DFT results

Compound	Case	Theory	Closest nonbonded contact between adsorbate Mg and surface Cl [Å]
MgCp2 adsorbed on Si(111), with one Cl on each top Si atom	adsorbed as the whole molecule, 0.87 per square nanometre	r2SCAN+rVV10	3.96